{"formula": "PdAuCu3", "sg": "C2/c", "xc": "SevenNet-l3i5 (machine-learned potential)", "lowest optical phonon at the zone centre (negative if imaginary) [cm⁻¹]": 38.35}
{"formula": "ZrPtSSe₃", "sg": "Pm", "case": "2D sheet, 2 layers", "xc": "PET-OMAD-S+D3(BJ) (machine-learned potential)", "cleavage energy [J/m2]": 0.84}
{"formula": "SrMg₆Ga₂", "sg": "P4/mmm", "case": "In-on-Mg substitution (InMg) (site 1 of 3), 1 in 24", "xc": "HSE12s", "density of states within about 0.4 eV of the Fermi level [states/eV per atom]": 0.337}
{"formula": "TiNb2Ni3Cu3Al3", "sg": "Imm2", "xc": "DFT-PBEsol", "bulk modulus [GPa]": 178}